First-principles data

| compound | space group | system | functional | surface energy per unit area [J m-2] |
|---|---|---|---|---|
| Hf2PON | No. 156 | (01-13) facet | r2SCAN | 1.51 |
| tetragonal YbC2 | - | (110) facet | r2SCAN+rVV10 | 0.87 |